{"formula": "a Se vacancy with added F near the interface of amorphous HfO2 on monolayer WSe2", "case": "1.6 Å into the monolayer WSe2 from interface 1", "xc": "HSE06+D3(BJ)", "remark": "one site in one model; not checked against measurements", "binding energy (positive if bound) relative to interstitial F 1.8 Å into the amorphous HfO2 (Fermi level at the VBM of monolayer WSe2) [eV]": 1.36}